Computed values

crystal	space group	system	method	shortest F-B interatomic distance [Å]	F offset from the closest perfect-lattice Zr position (a vacancy) [Å]
ZrB2	P6/mmm	F trapped at a vacancy of Zr, F next to 1 B	r²SCAN	1.60	1.24